{"formula": "orthorhombic Ir4Ba3Ge16", "sg": "Fmmm", "case": "neutral Ge-site vacancy (site 4 of 4), 46-atom cell, from the pure elements", "xc": "optPBE-vdW", "remark": "doubtful: it includes the strain energy of another functional's geometry", "energy of formation [eV]": 1.18}
{"formula": "monoclinic Cu3Ni2Y2", "sg": "C2/m", "case": "neutral Cu-site vacancy (6-fold site), 28-atom cell, from the pure elements", "xc": "MACE-MPA-0 (machine-learned potential)", "energy of formation [eV]": 1.23}